| formula | space group | functional | result |
|---|---|---|---|
| monoclinic SrCeCuS4 | P21/m | DFT-r2SCAN | ΔH_f -1.66 eV atom⁻¹ |
| Ti5Ta5Nb2 | P-1 | DFT-r2SCAN | ⟨V_Bader⟩(Ti) 12.7 Å³; ⟨V_Bader⟩(Ta) 21.8 Å³; ⟨V_Bader⟩(Nb) 19.6 Å³ |